Computed values

cleavage of the Si–O bond in the Zr silicate model cluster Si(OH)3-OZr(OH)3 by aqueous OH⁻, with 3 extra explicit water molecules and 1 M etchant, via an associative route / PBE0-D3(BJ)/SMD//B3LYP-D4 (remark: this method missed its lab check; includes the metal's uptake of water; the metal may hold too few waters; forms with a further bridge, which can be much lower, were left out) / Gibbs energy of the reactant complex relative to the separated reactants (25 °C): -58.6 kJ/mol / Gibbs energy of the first transition state relative to the separated reactants (Si-O forms, 25 °C): 24.5 kJ/mol / Gibbs energy of the first intermediate relative to the separated reactants (adduct, 25 °C): 14.7 kJ/mol / Gibbs energy of the second intermediate relative to the separated reactants (adduct, 25 °C): -9.0 kJ/mol / Gibbs energy of the third transition state relative to the separated reactants (Si-O breaks, 25 °C): 5.3 kJ/mol / Gibbs energy of the product complex relative to the separated reactants (25 °C): -39.3 kJ/mol
the aqueous cleavage of the Si-N bond of Si(OH)3-N(SiH3)2 (a cluster model of silicon nitride) by NH2OH (by its O), 3 further explicit waters, etchant at 1 mol/L, associative path / ωB97M-V/C-PCM//B3LYP-D4 (remark: this method missed its lab check) / Gibbs energy of the reactant complex relative to the separated reactants (25 °C): 12.9 kJ/mol / Gibbs energy of the first transition state relative to the separated reactants (Si-O forms, 25 °C): 51.0 kJ/mol / Gibbs energy of the first intermediate relative to the separated reactants (adduct, 25 °C): 47.9 kJ/mol / Gibbs energy of the second transition state relative to the separated reactants (H transfer, 25 °C): 85.3 kJ/mol / Gibbs energy of the second intermediate relative to the separated reactants (adduct, 25 °C): 58.0 kJ/mol / Gibbs energy of the product complex relative to the separated reactants (25 °C): 2.1 kJ/mol
aqueous cleavage of the In-O bond of [In(OH)3-OSi(OH)3]⁻ (a cluster model of a silicate of In) by H2O2 (keeping its O-O bond), pathway with the entering group first bound to the metal, at 1 M etchant with 3 more explicit waters / LC-ωPBE-D3(BJ)/SMD//B3LYP-D4 (remark: this method missed its lab check; includes the metal's uptake of water; the metal may hold too few waters; forms with a further bridge, which can be much lower, were left out) / Gibbs energy of the reactant complex relative to the separated reactants (25 °C): -2.9 kJ/mol / Gibbs energy of the first transition state relative to the separated reactants (In-O forms, 25 °C): 4.6 kJ/mol / Gibbs energy of the first intermediate relative to the separated reactants (with the bond whole and a new group other than water on the metal, 25 °C): 4.0 kJ/mol / Gibbs energy of the second transition state relative to the separated reactants (2 H transfers, 25 °C): 33.1 kJ/mol / Gibbs energy of the second intermediate relative to the separated reactants (with the bond whole and a new group other than water on the metal, 25 °C): 26.2 kJ/mol / Gibbs energy of the third transition state relative to the separated reactants (In-O breaks, 25 °C): 32.2 kJ/mol
Si-O bond cleavage in Si(OH)3-OH by H2F3⁻ in aqueous solution, with 3 extra explicit water molecules and 1 M etchant, via an associative route / LC-ωPBE-D3(BJ)/SMD//B3LYP-D4 (remark: this method missed its lab check) / Gibbs energy of the reactant complex relative to the separated reactants (25 °C): 18.8 kJ/mol / Gibbs energy of the first transition state relative to the separated reactants (Si-F forms and H transfer, 25 °C): 54.7 kJ/mol / Gibbs energy of the intermediate relative to the separated reactants (adduct, 25 °C): 24.7 kJ/mol / Gibbs energy of the second transition state relative to the separated reactants (Si-O breaks, 25 °C): 32.0 kJ/mol / Gibbs energy of the product complex relative to the separated reactants (25 °C): -3.3 kJ/mol
reaction in which H2O2 in water oxidizes the indium–nitrogen bond of the InN model cluster InCl2(H2O)-NH2, with 3 extra water molecules treated explicitly, 1 mol L⁻¹ etchant, oxidation via a multistep mechanism / PBE0-D3(BJ)/SMD//B3LYP-D4 (remark: this method missed its lab check; includes the metal's uptake of water; the metal may hold too few waters) / Gibbs energy of the reactant complex relative to the separated reactants (25 °C): 5.0 kJ/mol / Gibbs energy of the intermediate relative to the separated reactants (with the bond whole and a new group other than water on the metal, 25 °C): -1.0 kJ/mol / Gibbs energy of the second transition state relative to the separated reactants (In-O forms, N-O forms, In-N breaks and O-O breaks, 25 °C): 132.8 kJ/mol / Gibbs energy of the product complex relative to the separated reactants (25 °C): -80.1 kJ/mol
the aqueous cleavage of the Si-O bond of Si(OH)3-OTi(OH)3 (a cluster model of a silicate of Ti) by HF, 3 further explicit waters, etchant at 1 mol/L, associative path / ωB97M-V/SMD//B3LYP-D4 (remark: this method missed its lab check; includes the metal's uptake of water; the metal may hold too few waters; forms with a further bridge, which can be much lower, were left out) / Gibbs energy of the reactant complex relative to the separated reactants (25 °C): 15.2 kJ/mol / Gibbs energy of the first transition state relative to the separated reactants (Si-F forms, 25 °C): 49.0 kJ/mol / Gibbs energy of the first intermediate relative to the separated reactants (adduct, 25 °C): 26.5 kJ/mol / Gibbs energy of the second transition state relative to the separated reactants (H transfer, 25 °C): 44.2 kJ/mol / Gibbs energy of the second intermediate relative to the separated reactants (adduct, 25 °C): 35.8 kJ/mol / Gibbs energy of the third transition state relative to the separated reactants (Si-O breaks, 25 °C): 40.9 kJ/mol
Si–Ge bond cleavage by aqueous HF2⁻ in Si(OSiH3)3-GeH3 (a cluster model of SiGe beneath its native oxide), with 3 extra explicit water molecules and 1 M etchant, via an associative route / ωB97M-V/SMD//B3LYP-D4 (remark: this method missed its lab check) / Gibbs energy of the reactant complex relative to the separated reactants (25 °C): 36.6 kJ/mol / Gibbs energy of the first transition state relative to the separated reactants (Si-F forms, 25 °C): 43.9 kJ/mol / Gibbs energy of the first intermediate relative to the separated reactants (adduct, 25 °C): 33.0 kJ/mol / Gibbs energy of the second transition state relative to the separated reactants (Si-Ge breaks, 25 °C): 59.4 kJ/mol / Gibbs energy of the second intermediate relative to the separated reactants (with the bond broken and a new group on the center, 25 °C): 23.6 kJ/mol / Gibbs energy of the third transition state relative to the separated reactants (2 H transfers, 25 °C): 33.7 kJ/mol
reaction of GeCl3–OGeH3 (model compound for GeO2) with HF and the H3O⁺ ion that cleaves the Ge–O linkage in water, 3 extra explicit H2O, [preassociated etchant] = 1 M, associative mechanism / ωB97M-V/C-PCM//B3LYP-D4 (remark: this method missed its lab check) / Gibbs energy of the reactant complex relative to the separated reactants (25 °C): 50.5 kJ/mol / Gibbs energy of the first transition state relative to the separated reactants (Ge-F forms and H transfer, 25 °C): 59.7 kJ/mol / Gibbs energy of the first intermediate relative to the separated reactants (adduct, 25 °C): 52.2 kJ/mol / Gibbs energy of the second intermediate relative to the separated reactants (adduct, 25 °C): 44.0 kJ/mol / Gibbs energy of the third transition state relative to the separated reactants (Ge-O forms and H transfer, 25 °C): 46.8 kJ/mol / Gibbs energy of the third intermediate relative to the separated reactants (adduct, 25 °C): 39.8 kJ/mol
cleavage of the Sc–O bond by aqueous OH⁻ in the ScF2(H2O)-OSc(OH)2(H2O) cluster model of Sc2O3, with 3 extra water molecules treated explicitly, 1 mol L⁻¹ etchant, via hydrolysis / ωB97M-V/SMD//B3LYP-D4 (remark: this method missed its lab check; includes the metal's uptake of water; the metal may hold too few waters; forms with a further bridge, which can be much lower, were left out) / Gibbs energy of the reactant complex relative to the separated reactants (25 °C): -110.2 kJ/mol / Gibbs energy of the transition state relative to the separated reactants (Sc-O breaks, 25 °C): -55.1 kJ/mol / Gibbs energy of the product complex relative to the separated reactants (25 °C): -64.4 kJ/mol
the aqueous cleavage of the Si-O bond of Si(OSiH3)F2-OSiH3 (a cluster model of SiO2) by HF, 1 further explicit water, etchant at 1 mol/L, associative path / PBE0-D3(BJ)/SMD//B3LYP-D4 (remark: this method missed its lab check) / Gibbs energy of the reactant complex relative to the separated reactants (25 °C): 26.0 kJ/mol / Gibbs energy of the first intermediate relative to the separated reactants (adduct, 25 °C): 53.0 kJ/mol / Gibbs energy of the second transition state relative to the separated reactants (H transfer, 25 °C): 54.7 kJ/mol / Gibbs energy of the second intermediate relative to the separated reactants (adduct, 25 °C): 37.0 kJ/mol / Gibbs energy of the third transition state relative to the separated reactants (Si-O breaks, 25 °C): 43.1 kJ/mol / Gibbs energy of the product complex relative to the separated reactants (25 °C): 35.1 kJ/mol
aqueous cleavage of the Si-C bond of Si(OH)3-C≡CH (a cluster model of a low-k film, as made or after a plasma) by F⁻, with 3 extra explicit water molecules and 1 M etchant, via an associative route / PBE0-D3(BJ)/SMD//B3LYP-D4 (remark: this method missed its lab check) / Gibbs energy of the reactant complex relative to the separated reactants (25 °C): 3.7 kJ/mol / Gibbs energy of the first transition state relative to the separated reactants (Si-F forms, 25 °C): 36.5 kJ/mol / Gibbs energy of the first intermediate relative to the separated reactants (adduct, 25 °C): 17.6 kJ/mol / Gibbs energy of the second transition state relative to the separated reactants (Si-C breaks, 25 °C): 53.3 kJ/mol / Gibbs energy of the second intermediate relative to the separated reactants (with the bond broken and a new group on the center, 25 °C): 21.3 kJ/mol / Gibbs energy of the third transition state relative to the separated reactants (2 H transfers, 25 °C): 30.7 kJ/mol
Zr-N scission by HF2⁻ at an oxidized Zr nitride surface (aqueous, cluster model Zr(OH)3-NH2), pathway with the entering group first bound to the metal, at 1 M etchant with 3 more explicit waters / ωB97M-V/SMD//B3LYP-D4 (remark: this method missed its lab check; includes the metal's uptake of water; the metal may hold too few waters) / Gibbs energy of the reactant complex relative to the separated reactants (25 °C): -94.8 kJ/mol / Gibbs energy of the first transition state relative to the separated reactants (Zr-F forms, 25 °C): -62.5 kJ/mol / Gibbs energy of the first intermediate relative to the separated reactants (with the bond whole and a new group other than water on the metal, 25 °C): -134.2 kJ/mol / Gibbs energy of the second transition state relative to the separated reactants (Zr-F forms, 25 °C): -106.8 kJ/mol / Gibbs energy of the second intermediate relative to the separated reactants (with the bond whole and a new group other than water on the metal, 25 °C): -161.5 kJ/mol / Gibbs energy of the third transition state relative to the separated reactants (Zr-N breaks, 25 °C): -117.1 kJ/mol
H2PO4⁻-assisted reaction Si(OH)2F-OSi(OH)3 + H2O (aq, Si-O cleavage, SiO2 cluster model), with 3 extra explicit water molecules and 1 M etchant, via an associative route / r2SCAN-D4/SMD//B3LYP-D4 (remark: this method missed its lab check) / Gibbs energy of the reactant complex relative to the separated reactants (25 °C): -30.4 kJ/mol / Gibbs energy of the first transition state relative to the separated reactants (Si-O forms, 25 °C): 15.8 kJ/mol / Gibbs energy of the first intermediate relative to the separated reactants (adduct, 25 °C): 5.4 kJ/mol / Gibbs energy of the second intermediate relative to the separated reactants (adduct, 25 °C): 16.1 kJ/mol / Gibbs energy of the third transition state relative to the separated reactants (H transfer, 25 °C): 29.0 kJ/mol / Gibbs energy of the third intermediate relative to the separated reactants (adduct, 25 °C): 28.6 kJ/mol
the aqueous oxidation of the Ge-Ge bond of Ge(GeH3)(OH)2-GeH3 (a cluster model of germanium) by peracetic acid with HF, 3 further explicit waters, etchant at 1 mol/L, its parts already together, multistep oxidation / ωB97M-V/SMD//B3LYP-D4 (remark: this method missed its lab check) / Gibbs energy of the reactant complex relative to the separated reactants (25 °C): 8.7 kJ/mol / Gibbs energy of the intermediate relative to the separated reactants (adduct, 25 °C): 20.7 kJ/mol / Gibbs energy of the product complex relative to the separated reactants (25 °C): -370.6 kJ/mol
cleavage of the Si–O bond by aqueous HF2⁻ in the Si(OSiH3)2(OH)-OH cluster model of SiO2, with 3 extra explicit water molecules and 1 M etchant, via an associative route / LC-ωPBE-D3(BJ)/SMD//B3LYP-D4 (remark: this method missed its lab check) / Gibbs energy of the reactant complex relative to the separated reactants (25 °C): 15.4 kJ/mol / Gibbs energy of the first transition state relative to the separated reactants (Si-F forms, 25 °C): 58.3 kJ/mol / Gibbs energy of the first intermediate relative to the separated reactants (adduct, 25 °C): 36.8 kJ/mol / Gibbs energy of the second transition state relative to the separated reactants (2 H transfers, 25 °C): 46.2 kJ/mol / Gibbs energy of the second intermediate relative to the separated reactants (adduct, 25 °C): 40.5 kJ/mol / Gibbs energy of the product complex relative to the separated reactants (25 °C): 18.3 kJ/mol
the aqueous cleavage of the Si-O bond of Si(CH=CH2)(OH)2-OSiH3 (a cluster model of a low-k film or a silane's monolayer) by HF2⁻, 3 further explicit waters, etchant at 1 mol/L, associative path / ωB97M-V/C-PCM//B3LYP-D4 (remark: this method missed its lab check) / Gibbs energy of the reactant complex relative to the separated reactants (25 °C): 10.7 kJ/mol / Gibbs energy of the first transition state relative to the separated reactants (Si-F forms, 25 °C): 55.0 kJ/mol / Gibbs energy of the intermediate relative to the separated reactants (adduct, 25 °C): 39.4 kJ/mol / Gibbs energy of the second transition state relative to the separated reactants (Si-O breaks and H transfer, 25 °C): 49.6 kJ/mol / Gibbs energy of the product complex relative to the separated reactants (25 °C): 17.8 kJ/mol